Simulation summary

crystal  space group  functional  result
PmRb3Sb2Te6  No. 12  r²SCAN+rVV10  first-neighbor distance r(Sb–Te) 3.09 angstrom; first-neighbor distance r(Pm–Te) 3.16 angstrom; first-neighbor distance r(Rb–Te) 3.60 angstrom
C7H5Cl3O  No. 14  r²SCAN+rVV10  first-neighbor distance r(C–H) 1.08 angstrom; first-neighbor distance r(C–O) 1.35 angstrom; smallest carbon–carbon separation d_min 1.39 angstrom; first-neighbor distance r(C–Cl) 1.72 angstrom
Sn3Au4CaSr2  No. 115  r²SCAN  first-neighbor distance r(Au–Sn) 2.67 angstrom; first-neighbor distance r(Ca–Au) 2.90 angstrom; first-neighbor distance r(Sr–Au) 3.50 angstrom
GaAg2Mg2  No. 36  r²SCAN  first-neighbor distance r(Ag–Ga) 2.67 angstrom; first-neighbor distance r(Mg–Ag) 2.71 angstrom
CuRhMg4La2  No. 38  r²SCAN  first-neighbor distance r(La–Rh) 2.64 angstrom; first-neighbor distance r(Mg–Cu) 2.77 angstrom; first-neighbor distance r(Mg–Rh) 2.77 angstrom; first-neighbor distance r(La–Cu) 2.93 angstrom
Rh7W  No. 225  r²SCAN  smallest rhodium–rhodium separation d_min 2.70 angstrom; first-neighbor distance r(W–Rh) 2.70 angstrom
Al4RuCa  No. 51  r²SCAN  first-neighbor distance r(Ru–Al) 2.37 angstrom; first-neighbor distance r(Ca–Ru) 3.00 angstrom
Ga4PdIr3Ca2  No. 115  r²SCAN  first-neighbor distance r(Ir–Ga) 2.45 angstrom; first-neighbor distance r(Pd–Ga) 2.49 angstrom; first-neighbor distance r(Ca–Ga) 3.22 angstrom
RhFe4Hf5  No. 123  r²SCAN  first-neighbor distance r(Hf–Fe) 2.69 angstrom; first-neighbor distance r(Hf–Rh) 2.80 angstrom
La3PtAu3  C2/m  r²SCAN  first-neighbor distance r(Pt–Au) 2.76 angstrom; smallest gold–gold separation d_min 2.80 angstrom; first-neighbor distance r(La–Pt) 2.97 angstrom; first-neighbor distance r(La–Au) 3.10 angstrom
Pt14RhNb  No. 123  r²SCAN  first-neighbor distance r(Nb–Pt) 2.75 angstrom; smallest platinum–platinum separation d_min 2.75 angstrom; first-neighbor distance r(Rh–Pt) 2.76 angstrom
C19H15N3O  No. 2  r²SCAN+rVV10  first-neighbor distance r(C–H) 1.08 angstrom; first-neighbor distance r(C–N) 1.15 angstrom; first-neighbor distance r(C–O) 1.35 angstrom; smallest carbon–carbon separation d_min 1.39 angstrom